Simulation summary

[DFT-PBE] GaAlP2 (space group R3m), (11-20) surface, 5.8 Å film: E_vac − E_CBM = 5.02 eV
[PET-OMAD-S+D3(BJ) (machine-learned potential)] trigonal Sn₂GeSe₆ (space group P-31m, no. 162), free-standing 2D crystal, 1 ML: energy of cleavage = 0.58 J m-2
[MS2] hexagonal GaSe (space group P6₃/mmc, no. 194), (10-10) slab, 13.1 Å thick (remark: doubtful: it includes the strain energy of another functional's geometry): surface formation energy = 0.41 J m-2
[vdW-DF-cx] trigonal Mo₂ZrO₈ (space group P-3m1, no. 164), free-standing 2D crystal, 3L: energy of cleavage = 0.52 J m-2